## the reaction SiI2OH* → SiIOH* + I* on Si-terminated Mo3Si(110)
optB88-vdW//rev-vdW-DF2 results
remark: the same calculation in rev-vdW-DF2 missed its lab check
activation barrier from the adsorbed reactant: 0.17 eV

## AlN in P63mc, Y on Al's site at the I2 stacking fault on (0001), charge 0
HSE06 on r2SCAN geometries results
remark: not checked against measurements
segregation energy (on the site nearest the fault plane, negative if bound): 0.062 eV
segregation energy (on the lowest site near the fault, negative if bound): -0.052 eV

## gas-phase dissociative electron attachment e⁻ + iPr-amd → CH3CNCH(CH3)2 + NiPr⁻, parent molecule: the neutral radical of the N,N'-diisopropylacetamidinato ligand
PBE0-D3(BJ)//ωB97X-D3(BJ) results
remark: not checked against measurements
thermochemical threshold energy at 0 K: 3.24 eV

## rupture of the silicon–oxygen bond of the low-k organosilicate model compound Si(CH₃)(OH)₂-OSi(OH)₃ by H₃PO₄ in an aqueous medium, etchant conc. 1 M, 3 added explicit waters, 2nd alternate to the lowest path located, associative type
r2SCAN-D4/SMD//B3LYP-D4 results
remark: this method missed its lab check
Gibbs energy barrier at 25 °C (largest rise from the reactants or any minimum reached first): 88.0 kJ/mol